Computed values

Cl-terminated Ge(111) (one Cl per top Ge) with 2.4 O per nm² adsorbed, 1.25 nm² cell; r²SCAN+rVV10 (remark: a rebuilt layer, which a real surface needn't reach; this method missed its lab check on level shifts); E_vac(modified) − E_vac(unmodified), each relative to the potential deep in the slab: -0.06 eV